ordered Sn₀.₅Si₀.₂₅Ge₀.₂₅O₂ (Pmmm, orthorhombic), +1% (001) biaxial strain by PW91 -> calculated band gap 0.95 eV
HfGeSi2O8 (P3m1) by DFT-PBE -> direction-averaged hole mass mh (harmonic mean) 1.783 m0